Q: What does RPA@PBEsol//r2SCAN+rVV10 give for the reaction Br(surface) + HF(g) → F(surface) + HBr(g) on Br-terminated Si(100)-(2×1), one Br per dimer atom, after substituting F for 1.7 Br per nm² (surface unit cell of 1.18 nm²) (remark: r2SCAN+rVV10 missed its lab check on metals)?
A: The mean reaction energy (from zero up to this coverage) is -0.09 eV.

Q: What does HSE06//r2SCAN+rVV10 give for the reaction O(surface) + 2 HF(g) → 2 F(surface) + H2O(g) on initially clean rutile GeO2(110) with 0.9 O atoms per nm² each replaced by 2 F atoms (surface unit cell of 1.07 nm²) (remark: not checked against measurements; sensitive to the slab's thickness)?
A: The mean reaction energy (from zero up to this coverage) is -1.38 eV.